DFT results

r²SCAN gives Al₄Ga₂Mn₆Y (Amm2, no. 38) a largest atomic moment of 3.28 μB, a magnetisation of 0.00 T, a size of the spin polarisation at Fermi level of 0.0 % and a lead of parallel spins over the best other order of -135 meV per magnetic atom.
r²SCAN gives VNiSe₂ (P2/c, no. 13) a density of 6.43 g/cm³ and a cohesive energy of 4.26 eV/atom.